Nb (space group Im-3m), Ag on Nb's site at the 1/2⟨111⟩ 71° mixed dislocation, Burgers vector 1/2⟨111⟩, line along ⟨111⟩, glide plane (110), one defect per 8.5 Å of line by DFT-PBEsol → Ag nearest-neighbour distance at the dislocation core 2.64 Å, Löwdin charge on Ag at the dislocation core 0.62 e, lowest-energy site to core center distance 1.5 Å, percentage excess in Voronoi volume at its preferred site in the pristine core -4.1 %